DFT results

We ran r²SCAN+rVV10 with HSE06 band edges on monoclinic MgMoO4 (110) contacted by tetragonal TaO2 (110) (remark: this method failed a lab check: a barrier's change between two metals on one substrate) and found that its electron barrier is 0.56 eV and its hole barrier is 4.55 eV.

When a-SiO2/largely crystalline HfO2 with a mixed GeO_x–CeO_x layer (75% Ge, 25% Ce) is calculated with r2SCAN (remark: a learned potential made the glass), the threshold shift is -0.281 V, the added thickness is 2.811 Å and the energy per cation from its crystalline oxide is 0.413 eV.

We ran r²SCAN+rVV10 on Pmn21 Cu3PSe4(010) on P63/mmc SrAgP(0001) and found that its work of separation is 0.91 J/m², its shortest distance across is 3.08 Å and its interface dipole is 2.90 eV.

We ran r2SCAN on amorphous MgSiO3/monolayer WSe2 (remark: a learned potential made the glass; this method failed its lab check) and found that its insulator density is 2.592 g/cm³ and its insulator's optical permittivity is 2.401.

When a Pb0.5Ca0.5SnO3/Sr0.5Ba0.5TiO3 heterostructure on a (001) Sr0.5Ba0.5TiO3 substrate is calculated with a dielectric-dependent hybrid + SOC, the hole barrier from the first layer into the second is 0.513 eV, the theoretical first layer's gap is 3.452 eV and the theoretical second layer's gap is 3.286 eV.

When P63/mmc TiSe(10-10) on P63/mmc MoSe2(0001) is calculated with r²SCAN+rVV10, the shortest distance across is 3.32 Å and the interface dipole is -0.34 eV.

When the orthorhombic NiGe (101)/hexagonal Ta2AlC (0001) interface is calculated with r²SCAN+rVV10, the work of separation is 4.58 J/m², the shortest distance across is 2.40 Å and the contact potential is -0.47 eV.

We ran r²SCAN with hybrid band edges on amorphous La0.7Ba0.3O1.16N0.13/GaN (remark: a learned potential made the glass) and found that its hole barrier is -0.754 eV.